When In2AlTeSe2 in Cm, #8 (-3% (001) biaxial strain) is calculated with vdW-DF3-opt1, the calculated minimum direct energy gap is 1.256 eV.
We ran rVV10 on C28H22O2S4 in P21/c, #14 and found that its calculated minimum direct energy gap is 1.226 eV.
When pyrite platinum pernitride (biaxially strained by -1.5% in the (111) plane, cell otherwise fixed) is calculated with DFT-HSE06, the calculated minimum direct energy gap is 3.083 eV, the harmonic mean of the directional hole effective masses is 0.297 mₑ, the total energy per atom referenced to zero strain is 10.94 meV per atom and the average of the two in-plane principal stresses (tension taken as positive) is -13.29 GPa.
When WMo2Se6 in P-6m2, #187 (+3% (0001) biaxial strain) is calculated with HSE06+D3, the calculated minimum direct energy gap is 1.450 eV, the harmonic mean of the directional hole effective masses is 0.846 mₑ, the total energy per atom referenced to zero strain is 25.55 meV per atom and the average of the two in-plane principal stresses (tension taken as positive) is 6.364 GPa.
When Cs2Cu2HfSe4 in C222 is calculated with DD-PBE0, the calculated minimum direct energy gap is 3.280 eV.
When ordered Ca2AsBr0.5I0.5 in R-3m, #166 is calculated with DD-r²SCANH, the calculated minimum direct energy gap is 2.904 eV.
We ran DD-RSH-CAM on carbon disulfide in P42/mnm, #136 and found that its calculated minimum direct energy gap is 5.168 eV.
When C6Al2Cl10N2Se4 in P-1, #2 is calculated with r²SCAN+rVV10, the calculated minimum direct energy gap is 0.761 eV.
We ran DFT-r2SCAN on Fr2NiH4 in I4/mmm, #139 and found that its calculated minimum direct energy gap is 1.340 eV.
We ran DFT-PBEsol on a sheet of AlSe (+2% biaxial strain in its plane) and found that its calculated minimum direct energy gap is 2.525 eV.
We ran DFT-r2SCAN on BiSb5Se6Te3 in P3m1 and found that its calculated minimum direct energy gap is 0.718 eV.
When Y6MoO12 in R-3 is calculated with evGW0@r²SCAN, the calculated minimum direct energy gap is 4.669 eV.
We ran DFT-HSE06 on Cs2Rb2KCuSb2 in R-3m (+1% biaxial strain in the (10-10) plane) and found that its calculated minimum direct energy gap is 1.384 eV, its total energy per atom referenced to zero strain is 0.712 meV per atom and its average of the two in-plane principal stresses (tension taken as positive) is 0.253 GPa.
When ScBiO3 in Cc, #9 (pressurized to 5 GPa) is calculated with HSEsol, the calculated minimum direct energy gap is 3.724 eV.
We ran HSE06+D3 on V2Se5 in Pmmn, #59 and found that its calculated minimum direct energy gap is 1.146 eV and its median energy of optical transitions is 3.203 eV.
We ran HSEsol on C4HClN2S2 in P21/c, #14 (pressurized to 1.5 GPa) and found that its calculated minimum direct energy gap is 2.185 eV.